Computed values

Within r2SCAN meta-GGA, an O atom (bonded to 2 In and 2 Zn; 3.55 Å from the defect) at interstitial H (charge +1; as a hydroxyl; nearest metals Ga at 2.4 Å, Zn at 2.5 Å, In at 2.6 Å, In at 3.1 Å and Zn at 3.1 Å) in InGaZnO4 (amorphous, quench rate = 3 K/ps) (remark: not checked against measurements; a learned potential made the glass; without the cell's charged background, about 0.2 eV higher per unit of positive charge; with the core hole its sign may differ) is found to have an initial-state oxygen 1s core-electron binding energy minus its mean value in the film without defects of 0.31 eV and an initial-state ΔBE(O 1s) vs. the same atom without the defect of 0.04 eV.

An O atom (bonded to 4 Zn; 2.63 Å from the defect) at an O vacancy holding one H (charge -1; as H on metal; the missing O was bonded to 1 In and 3 Zn; nearest metals In at 1.7 Å, Zn at 1.9 Å, Zn at 2.0 Å, Zn at 2.2 Å and Zn at 3.1 Å) in amorphous In-Zn oxide (In:Zn = 1:3) was studied in r2SCAN meta-GGA (remark: not checked against measurements; a learned potential made the glass; it may ionize in a larger cell; metals trap two of the electrons, and in HSE06 such forms are almost never as stable as charge +1; without the cell's charged background, about 0.2 eV higher per unit of positive charge; with the core hole its sign may differ), where its initial-state oxygen 1s core-electron binding energy minus its mean value in the film without defects equals 0.24 eV and its initial-state ΔBE(O 1s) vs. the same atom without the defect equals 0.26 eV.

An O atom (bonded to 2 In and 1 Ga; 3.51 Å from the defect) at an O vacancy (charge +2; the missing O was bonded to 1 In, 1 Ga and 1 Zn; nearest metals Zn at 1.7 Å, Ga at 1.9 Å, In at 2.3 Å, Ga at 3.5 Å and Ga at 3.8 Å) in amorphous oxide with a metal composition of In:Ga:Zn = 2:3:1 was studied in r2SCAN meta-GGA (remark: not checked against measurements; a learned potential made the glass; without the cell's charged background, about 0.2 eV higher per unit of positive charge; with the core hole its sign may differ), where its initial-state oxygen 1s core-electron binding energy minus its mean value in the film without defects equals -0.04 eV and its initial-state ΔBE(O 1s) vs. the same atom without the defect equals 0.32 eV.

Within r2SCAN meta-GGA, an O atom (bonded to 2 In and 1 Zn; 2.85 Å from the defect) at an O vacancy (charge 0; the missing O was bonded to 3 In and 2 Zn; nearest metals Zn at 1.6 Å, In at 1.9 Å, In at 2.4 Å, Zn at 2.4 Å and In at 2.7 Å) in a-In-Zn-O (cation ratio In:Zn = 1:2) (remark: not checked against measurements; a learned potential made the glass; includes a lasting rearrangement of the glass; with the core hole its sign may differ) is found to have an initial-state oxygen 1s core-electron binding energy minus its mean value in the film without defects of -0.32 eV and an initial-state ΔBE(O 1s) vs. the same atom without the defect of 0.09 eV.

Within r2SCAN meta-GGA, an O atom (bonded to 1 Ga and 2 Zn; to 1 Ga and 3 Zn without the defect; 3.28 Å from the defect) at an O vacancy (charge +2; the missing O was bonded to 2 Ga and 2 Zn; nearest metals Ga at 1.9 Å, Zn at 2.2 Å, Zn at 2.3 Å, Ga at 3.3 Å and Zn at 3.6 Å) in a-Ga-Zn-O (cation ratio Ga:Zn = 1:1) (remark: not checked against measurements; a learned potential made the glass; includes a lasting rearrangement of the glass; without the cell's charged background, about 0.2 eV higher per unit of positive charge; with the core hole its sign may differ) is found to have an initial-state oxygen 1s core-electron binding energy minus its mean value in the film without defects of -0.45 eV and an initial-state ΔBE(O 1s) vs. the same atom without the defect of -0.83 eV.

An O atom (bonded to 1 In and 2 Ga; 3.33 Å from the defect) at an O vacancy (charge +2; the missing O was bonded to 1 In and 2 Ga; nearest metals In at 1.9 Å, Ga at 2.0 Å, Ga at 2.6 Å, Ga at 2.7 Å and In at 3.3 Å) in a-In-Ga-O (cation ratio In:Ga = 1:5) was studied in r2SCAN meta-GGA (remark: not checked against measurements; a learned potential made the glass; includes a lasting rearrangement of the glass; without the cell's charged background, about 0.2 eV higher per unit of positive charge; with the core hole its sign may differ), where its initial-state oxygen 1s core-electron binding energy minus its mean value in the film without defects equals -0.08 eV and its initial-state ΔBE(O 1s) vs. the same atom without the defect equals 0.17 eV.

Within r2SCAN meta-GGA, an O atom (bonded to 1 Ga and 3 Zn; to 1 Ga and 2 Zn without the defect; 3.00 Å from the defect) at an O vacancy holding one H (charge +1; as H on metal; the missing O was bonded to 4 Zn; nearest metals Zn at 1.8 Å, Zn at 1.9 Å, Zn at 2.6 Å, Zn at 2.7 Å and Zn at 3.1 Å) in a-Ga-Zn-O (cation ratio Ga:Zn = 1:5) (remark: not checked against measurements; a learned potential made the glass; without the cell's charged background, about 0.2 eV higher per unit of positive charge; with the core hole its sign may differ) is found to have an initial-state oxygen 1s core-electron binding energy minus its mean value in the film without defects of 0.31 eV and an initial-state ΔBE(O 1s) vs. the same atom without the defect of 0.51 eV.

Within r2SCAN meta-GGA, an O atom (bonded to 4 In; 2.47 Å from the defect) at an O vacancy holding one H (charge -1; as H on metal; the missing O was bonded to 3 In and 1 Ga; nearest metals Ga at 1.6 Å, In at 1.8 Å, In at 2.3 Å, In at 2.7 Å and In at 3.4 Å) in amorphous oxide with a metal composition of In:Ga:Zn = 3:1:1 (remark: not checked against measurements; a learned potential made the glass; metals trap two of the electrons, and in HSE06 such forms are almost never as stable as charge +1; without the cell's charged background, about 0.2 eV higher per unit of positive charge; with the core hole its sign may differ) is found to have an initial-state oxygen 1s core-electron binding energy minus its mean value in the film without defects of -0.01 eV and an initial-state ΔBE(O 1s) vs. the same atom without the defect of -0.41 eV.